We ran r2SCAN on RhIrCu2 (space group P4mm) and found that its formation energy is 0.04 eV/atom.
When TiBaN₂ (space group P4/nmm) is calculated with r2SCAN+rVV10, the shear modulus is 50 GPa and the Young's modulus is 131 GPa.
We ran r2SCAN on the (123̄2) surface plane of ReW₃Zr₂ (space group R3̄m) and found that its surface energy is 3.29 J/m2.
When the (001) surface plane of Al₄NiSc₂Ge₂ (space group I4/mmm) (no spin) is calculated with r2SCAN, the work function is 3.24 eV.